Hf2Ti5 [R-3m]; GGA-PBEsol; density: 7.84 g/cm³; energy above competing phases: 64 meV/atom; states at Fermi level: 0.97 per eV per atom
SnSi₅ [P2/m, monoclinic]; r²SCAN; volume: 23 Å³ per atom